Calculated properties

We ran r2SCAN + spin-orbit coupling on Cr6GaAs (R-3) and found that its Cr orbital moment for magnetization along the c axis is -0.008 μ_B and its orbital moment of Cr for a-axis magnetisation is -0.010 μ_B.

We ran DFT-r2SCAN on orthorhombic Sc6IrGa5 (Cmmm) and found that its principal EFG component V_zz at the Ir site is 4.98 ×10²¹ V/m², its η_Q(Ir) is 0.75, its modulus of the iridium nuclear quadrupole coupling e²Qq/h is 98.2 MHz and its maximum iridium nuclear quadrupole resonance (NQR) frequency is 53.5 MHz.

When a substitutionally disordered alloy of Cd0.9Zn0.1SnAs2 (I-42d) is calculated with DFT-HSE06, the calculated band-gap energy is 0.31 eV.

When tetragonal SrAgTeF (P4/nmm) is calculated with HSE06 + spin-orbit coupling, the intrinsic Seebeck coefficient at 900 K with DOS scattering is -1038 μV/K.

We ran r2SCAN+rVV10 shifted to the HSE06 gap on monoclinic CuS2Cl (P21/c) and found that its α at 589 nm (direct transitions only) is 9.3 per μm.

We ran r2SCAN+U shifted to the HSE06 gap on HgCrF6 (P-1) and found that its refractive index at 589 nm at 32° to the c axis is 1.67, its real part of the refractive index at 589 nm with the electric field 27° off the b axis is 1.79 and its refractive index for 589 nm light polarised at an angle of 68° to the a-axis is 1.83.

We ran HSE06 + spin-orbit coupling on the In0.0625Al0.9375P0.4375Sb0.5625/indium phosphide heterojunction on a (001) InP substrate (remark: the electron barrier from the first layer into the second and hole barrier from the first layer into the second missed their lab checks) and found that its conduction band offset of the second layer with respect to the first layer is -0.542 eV.

We ran r2SCAN+rVV10 on monoclinic LiTl3Np2S6 (C2/m) and found that its cohesive energy E_c is 4.39 eV per atom and its ρ_calc is 7.00 g/cm^3.

We ran DFT-r2SCAN on orthorhombic Mg2AuGe (Pmmn) and found that its principal EFG component V_zz at the Au site is 0.84 ×10²¹ V/m² and its η_Q(Au) is 0.07.

When monoclinic Cu2MgSiSeS3 (Cm) is calculated with DFT-r2SCAN (remark: signs depend on the cell's orientation), the r13 is -0.23 pm/V and the r23 is 0.21 pm/V.

When Y on V's site in YVO4 (I41/amd) (in the growth that favours it most) is calculated with r2SCAN with HSE06 band edges, the defect formation energy of the +4 charge state for E_F at the valence band edge is 0.11 eV, the defect formation energy of the +3 charge state for E_F at the valence band edge is 0.88 eV, the defect formation energy of the +2 charge state for E_F at the valence band edge is 1.50 eV, the defect formation energy of the +1 charge state for E_F at the valence band edge is 3.04 eV and the defect formation energy of the -2 charge state for E_F at the valence band edge is 9.27 eV.

When GST124(0001) on hexagonal boron nitride (0001) is calculated with r2SCAN+rVV10 with HSE06 band edges (remark: this method missed its lab check), the conduction band offset of the film with respect to the substrate is -3.23 eV.

We ran r2SCAN with HSE06 band edges on a barium self-interstitial in orthorhombic barium titanate (BaTiO3) (C2221) (Δμ at the growth limit of lowest defect ΔH_f) and found that its defect formation energy of the +2 charge state for E_F at the valence band edge is 0.26 eV and its defect formation energy of the +1 charge state for E_F at the valence band edge is 3.40 eV.

We ran r2SCAN+rVV10 with HSE06 band edges on Bi2OS2(001) on ε-GaSe(0001) and found that its valence band offset of the film with respect to the substrate is 0.05 eV and its conduction band offset of the film with respect to the substrate is -1.07 eV.

When magnesium germanium arsenide (001) on Ba2BiSbO6(01-12) is calculated with r2SCAN+rVV10 with HSE06 band edges, the valence band offset of the film with respect to the substrate is 1.32 eV and the conduction band offset of the film with respect to the substrate is 0.24 eV.

We ran DFT-r2SCAN on monoclinic CrNi3Rh2 (C2/m) and found that its formation energy relative to the convex hull is 106 meV/atom, its cohesive energy E_c is 4.69 eV per atom, its electronic density of states at the Fermi level N(E_F) is 1.23 per eV per atom, its Sommerfeld parameter γ from the bare DOS at E_F is 17.34 mJ/(mol K²) and its ρ_calc is 9.88 g/cm^3.

We ran r2SCAN with HSE06 band edges on a tin-on-silicon antisite defect in pabstite (BaSnSi3O9) (Δμ at the growth limit of lowest defect ΔH_f) and found that its defect formation energy of the +1 charge state for E_F at the valence band edge is 0.80 eV.

We ran r2SCAN + spin-orbit coupling on monoclinic Ba2Cd2As3 (C2/m) (remark: The undoped crystal's own electrons and holes change the coefficient by 10 μV/K or more up to 10¹⁹ per cm³ at 600 K and up to 10¹⁹ at 900 K, and the second set's often at heavier doping and lower temperature too. Those values hang on the gap, and on giving electrons and holes the same relaxation time. r2SCAN usually makes a gap too narrow. HSE06 gives these bands a gap of 0.65 eV) and found that its largest principal value of the undoped σ/τ tensor at 300 K is 0.0050 ×10¹⁸ per Ω m s.

When amorphous S66.6Sb16Si10Te7.4 is calculated with r2SCAN+D3 (remark: a learned potential made the glass; the network and its density may be an artifact of the potential), the calculated bandgap without tail states is 1.921 eV.

When CdZnTe2(100) [zincblende (110)] on lanthanum yttrium oxide (001) is calculated with r2SCAN+rVV10 with HSE06 band edges, the valence band offset of the film with respect to the substrate is 1.95 eV and the conduction band offset of the film with respect to the substrate is -2.81 eV.

When tetragonal LaMnIrGe2 (I-4m2) is calculated with DFT-r2SCAN, the principal EFG component V_zz at the Ir site is 0.69 ×10²¹ V/m², the η_Q(Ir) is 0.12, the modulus of the iridium nuclear quadrupole coupling e²Qq/h is 13.5 MHz and the maximum iridium nuclear quadrupole resonance (NQR) frequency is 6.79 MHz.

When SrIr4Si2 (P42/mnm) is calculated with DFT-r2SCAN, the principal EFG component V_zz at the Ir site is -14.0 ×10²¹ V/m² and the η_Q(Ir) is 0.00.

When Fe on Mg's site in MgCrO4 (Cmcm) (in equilibrium with the phases into which the crystal would decompose) is calculated with r2SCAN with HSE06 band edges (remark: further charges may be stable), the formation energy with the Fermi level at midgap is 0.46 eV.

We ran DFT-r2SCAN on tetragonal Gd2IrPb (P4/mmm) and found that its principal EFG component V_zz at the Ir site is 4.88 ×10²¹ V/m² and its η_Q(Ir) is 0.00.

When KAsO3 (P212121) is calculated with DFT-r2SCAN, the K root mean square displacement (1D RMSD) at 0 K is 0.067 angstrom, the As root mean square displacement (1D RMSD) at 0 K is 0.043 angstrom and the O root mean square displacement (1D RMSD) at 0 K is 0.073 angstrom.

When Ag on Hg's site in Hg2P2O7·2H2O (P-1) (site 2i at 0.19 0.23 0.02) is calculated with DD-RSH-CAM, the (0/1+) charge transition level above the VBM is 0.89 eV.

When monoclinic LaBiO2S (P21/m) is calculated with DFT-r2SCAN, the hole effective mass including the polaron correction is 2.9 m_0.

When tetragonal CeGa6 (P4/nbm) is calculated with DFT-r2SCAN, the ⟨q_Bader⟩(Ce) is 1.35 e and the ⟨q_Bader⟩(Ga) is -0.22 e.

When lead chlorofluoride (001) on CdZnTe2(001) [zincblende (100)] is calculated with r2SCAN+rVV10 with HSE06 band edges (remark: this method missed its lab check), the conduction band offset of the film with respect to the substrate is -0.77 eV.

When hexagonal SmCdTl (P63/mmc) is calculated with DFT-r2SCAN, the formation energy relative to the convex hull is 58 meV/atom and the E_form (SOC) is -0.433 eV per atom.

We ran HSE06 + spin-orbit coupling on tetragonal ordered ZnTe0.2Se0.8 (I-4m2) and found that its intrinsic Seebeck coefficient at 900 K with DOS scattering is -1035 μV/K.

When free holes in monoclinic tantalum triselenide (TaSe3) (P21/m) is calculated with r2SCAN + spin-orbit coupling (remark: The undoped crystal's own electrons and holes change the coefficient by 10 μV/K or more up to 10²⁰ per cm³ at 300 K, up to 10²¹ at 600 K and up to 10²¹ at 900 K, and the second set's often at heavier doping and lower temperature too. Those values hang on the overlap, and on giving electrons and holes the same relaxation time. r2SCAN can close a real gap. HSE06 gives these bands no gap), the max. power factor/τ (T = 900 K) is 6.2 ×10¹⁰ W/(m K² s).